{"compound": "ZrTi₃O₈", "space_group": "P2/m", "method": "r²SCAN", "remark": "doubtful", "conduction-band effective mass [m0]": 0.89}